DFT results

Compound	Symmetry	System	Theory	Remark	Result
Ge4 Hf1 N8 Si1	R3m	point defect O_N (next to 1 Si), on 1 of 32 sublattice sites	r2SCAN	-	lattice parameter along the a axis 5.903 angstrom; c lattice constant 14.43 angstrom; avg. dopant–NN distance 1.643 angstrom; change in average atomic volume 0.757 %
intermetallic CoCu2	P-6m2	(11-20) surface, d_slab = 3.7 Å	HSE06	doubtful	DOS spin polarization near EF 7.33 %
InGa5Sb3As3	Pmm2	-	SCAN0	doubtful	calculated bandgap 0.36 eV
intermetallic ZrRhNiIn	F-43m	point defect Ag_In, on 1 of 8 sublattice sites	r2SCAN+rVV10	-	ΔE_sub 1.18 eV
ordered Cd0.75Zn0.25S	Pm	point defect Te_S (site 1 of 8), 6.25% Te substitution	HSE06	-	lattice parameter along the a axis 7.143 angstrom; unit-cell parameter b 4.093 angstrom; c lattice constant 13.63 angstrom; mean dopant–neighbour distance over the 4 closest atoms 2.719 angstrom; change in average atomic volume 2.202 %
intermetallic CoPd2	I4/mmm	(001) surface, d_slab = 11.1 Å	HSE06	-	calculated bandgap 0.00 eV
rock-salt HfC	Fm-3m	-	HSEsol	-	density of electronic states g(E) within roughly 0.4 eV on either side of the Fermi level 0.101 states/eV per atom
LiLaGe2 (lithium lanthanum germanide)	Pnma	point defect V_La^{×}, 32-atom cell, μi = μi(pure element)	HSE06	doubtful: it includes the strain energy of another functional's geometry	E_f 3.85 eV
Ca3Ir2Ge4	C2/m	Fe substituting for Ir, 1 in 8	HSE12	-	density of electronic states g(E) within roughly 0.4 eV on either side of the Fermi level 0.299 states/eV per atom; DOS spin polarization near EF 2.06 %
S1 Se2 Zn3	I-4m2	-	HSE06	-	calculated bandgap 2.55 eV
UPb2	Cmmm	(100) surface, 6.7 Å film	HSE06	doubtful: the result may have an error that comes from the set-up or the analysis	maximum local spin moment 2.047 μB
intermetallic Ga2Mg3Bi3	Fmmm	-	HSE06	doubtful: it includes the strain energy of another functional's geometry	E_mix (ref. GaBi3 and GaMg3, both Pm-3m) -60.37 meV/atom
ordered W0.8Mo0.2S2	R3m	point defect V_S^{×} (site 8 of 10), 45-atom cell, μi = μi(pure element)	HSE06+D3(BJ)	doubtful: it includes the strain energy of another functional's geometry	E_f 3.98 eV
ordered Cs0.5K0.5C	Pnma	(010) surface, d_slab = 5.9 Å	PBEsol	-	VBM depth below vacuum 3.04 eV
LiMnSb (lithium manganese antimonide)	P4/nmm	point defect Li_Mn^{×}, supercell of 24 atoms	HSE06	doubtful: the moment doesn't fit the electron count, so bands are partly filled on this k-mesh	calculated largest energy gap near the Fermi level 0.963 eV; calculated ε(lowest unoccupied) − ε(highest occupied) 0.000 eV; total spin moment ms of the cell 4.25 μB; maximum local spin moment 4.374 μB
K2ScTlCl6 (potassium scandium thallium chloride)	R3	point defect Sr_K (site 1 of 2), on 1 of 8 sublattice sites	r2SCAN+rVV10	-	total spin moment ms of the cell 1 μB; maximum local spin moment 0.227 μB